{"compound": "LaBiAl2O6", "space_group": "R3", "method": "DFT (PBEsol)", "mh* (harmonic average over directions) [mₑ]": 2.078, "ΔE_mix vs. R3c BiAlO3 and R3c LaAlO3 [meV/atom]": 3.990}
{"compound": "ordered W0.5Mo0.5STe", "space_group": "Cm, monoclinic", "method": "DFT (LDA)", "mh* (harmonic average over directions) [mₑ]": 0.871}